DFT results

We ran B3LYP-D4/C-PCM on the first transition state for Si–Sn bond cleavage in SiF3-SnH3 (SiGeSn cluster model) by HF in water (3 further explicit waters, etchant at 1 mol/L, associative path; at this point: Si-F forms and 2 H transfers) and found that its Si(central)–Sn(leaving) bond length is 2.567 angstrom, its magnitude of the imaginary wavenumber is 73 cm⁻¹, its r(Si–F, forming) is 2.422 angstrom and its angle of the bond being formed to the leaving-group bond is 77 °.

We ran B3LYP-D4/C-PCM on the fourth transition state in the aqueous cleavage of the Si-Sn bond of SiH3-SnH3 (a cluster model of SiGeSn) by F⁻ (3 further explicit waters, etchant at 1 mol/L, associative path; at this point: H transfer) and found that its Si(central)–Sn(leaving) bond length is 4.435 angstrom and its magnitude of the imaginary wavenumber is 1200 cm⁻¹.

We ran B3LYP-D4/C-PCM on the second reaction intermediate of Si-Sn bond breaking in the wet etching of SiGeSn by aqueous HF2⁻ (cluster model SiH3-SnH3) (3 further explicit waters, etchant at 1 mol/L, associative path; at this point: with the bond broken and a new group on the center) and found that its Si(central)–Sn(leaving) bond length is 3.604 angstrom, its d(Si–F) of the new bond is 1.728 angstrom and its angle between the newly formed bond and the leaving-group bond is 169 °.

We ran B3LYP-D4/C-PCM on the second transition state in the aqueous cleavage of the Si-Sn bond of Si(OH)3-SnH3 (a cluster model of SiGeSn) by OH⁻ (3 further explicit waters, etchant at 1 mol/L, associative path; at this point: Si-Sn breaks) and found that its Si(central)–Sn(leaving) bond length is 2.882 angstrom and its magnitude of the imaginary wavenumber is 134 cm⁻¹.